compound	space group	case	theory	computed bandgap energy [eV]
ordered Cd0.8Hg0.2S0.2Se0.8 (1 0 0)	Imm2	6.4-Å-thick slab	HSE06	2.00
cubic Laves phase ZrNi2	-	-	HSE06	0.00
CaScAuTe3 (0 1 0)	P21/m	10.3-Å-thick slab	HSE06	0.81
Al4InAs2Sb3	Cm	-	CAM-B3LYP	4.37
Rh5NiAl4 (1 1 0)	P4/mmm	6.3-Å-thick slab	HSE06	0.00
ThCr2Si2-type SrCo2Si2 (1 0 0)	I4/mmm	3.9-Å-thick slab	r2SCAN	0.00
TiNb2Ru6Al3 (0 0 1)	Immm	6.5-Å-thick slab	HSE06	0.00
NiPdPt2Sn2	Pm	-	LDA	0.00